DFT results

With PBE, we obtain for the neutral point defect As_In in GaInPAs (P3m1, #156) (36-atom cell) an avg. 1NN radial relaxation around the defect (+ outward, − inward) of -0.023 Å and a largest displacement magnitude among host-lattice atoms of 0.071 Å.
Calculations on the neutral point defect V_Se in GaInSSe (P-6m2, #187) (32-atom cell) with PBE+D3(BJ) yield an avg. 1NN radial relaxation around the defect (+ outward, − inward) of -0.270 Å and a largest displacement magnitude among host-lattice atoms of 0.278 Å.